[DFT-HSE06] trigonal barium ruthenium iron oxide (Ba3RuFe2O9) (space group P-3m1), neutral vacant Fe site, 30 atoms/cell: near-Fermi-level density of states (DOS, window half-width ≈ 0.4 eV) = 0.230 states/eV per atom, spin polarisation near the Fermi level = 65.10 %, total magnetic moment per cell = 16 μB, highest spin magnetic moment among all atomic sites = 3.948 μB
[HISS] orthorhombic tantalum niobium manganese boride (TaNbMnB4) (space group Imm2), Ti substitutional on Ta, 1 out of 5: near-Fermi-level density of states (DOS, window half-width ≈ 0.4 eV) = 0.169 states/eV per atom, spin polarisation near the Fermi level = 4.63 %, total magnetic moment per cell = 14.12 μB, highest spin magnetic moment among all atomic sites = 3.360 μB
[DFT-r2SCAN] monoclinic Ca3Mg7Ag4 intermetallic (space group C2/m), Al substitutional on Mg (site 2 of 4), 1 out of 21: near-Fermi-level density of states (DOS, window half-width ≈ 0.4 eV) = 0.492 states/eV per atom
[SOGGA11] enargite-type Cu3SbS4: near-Fermi-level density of states (DOS, window half-width ≈ 0.4 eV) = 0.268 states/eV per atom
[DFT-HSE06] C15 TaV2 (space group Fd-3m), Ca substituting for Ta, 1 in 8: near-Fermi-level density of states (DOS, window half-width ≈ 0.4 eV) = 0.843 states/eV per atom
[BEEF-vdW] BaMoO3 (space group P63/mmc), Bi substituting for Mo, 1 in 8: near-Fermi-level density of states (DOS, window half-width ≈ 0.4 eV) = 0.390 states/eV per atom
[DFT-r2SCAN] B2 cobalt aluminide (space group Pm-3m), Ti substitutional on Co, 1 out of 16 (remark: doubtful): near-Fermi-level density of states (DOS, window half-width ≈ 0.4 eV) = 0.392 states/eV per atom, spin polarisation near the Fermi level = 43.60 %, total magnetic moment per cell = 4.571 μB, highest spin magnetic moment among all atomic sites = 0.821 μB
[DFT-PBEsol] Sc4C2SbP (space group P-6m2): near-Fermi-level density of states (DOS, window half-width ≈ 0.4 eV) = 0.263 states/eV per atom